DFT results

formula & symmetry & functional & remark & ΔE_mix vs. Immm Ca2CuO3 and Immm Ca2CdO3 [meV per atom] \\
\hline
Ca4CdCuO6 & C2/m, No. 12 & r2SCAN meta-GGA & doubtful: the cell and its end members may not have kept one structure & -2.672 \\